First-principles data

formula & system & method & remark & O 1s binding energy shift in the initial-state approximation, relative to the O mean in the pristine film [eV] & initial-state chemical shift of the O 1s XPS binding energy from the same atom's defect-free value [eV] \\
\hline
amorphous InGaZnO4 of low density (5.24 g/cm³) & O atom (bonded to 3 In; 3.52 Å from the defect) at an O vacancy holding one H (charge -1; as H on metal; the missing O was bonded to 2 In and 1 Zn; nearest metals In at 1.6 Å, In at 1.8 Å, Zn at 2.2 Å, Zn at 2.6 Å and In at 3.4 Å) & r²SCAN & not checked against measurements; a learned potential made the glass; metals trap two of the electrons, and in HSE06 such forms are almost never as stable as charge +1; without the cell's charged background, about 0.2 eV higher per unit of positive charge; with the core hole its sign may differ & -0.12 & 0.20 \\